austenite (Fe) / LDA / mean density of states in a window of roughly ±0.4 eV centred on E_F 1.825 states/eV per atom / spin polarization near E_F -13.22 % / maximum spin magnetic moment on a single atom 2.412 μB; vs experiment: ordered moment 0.7 μB (fcc, for Fe, metastable fcc phase)
SrCaAuSi3 [Fmmm], neutral Ca monovacancy, periodic cell with 24 atoms / HSE06 / mean density of states in a window of roughly ±0.4 eV centred on E_F 0.237 states/eV per atom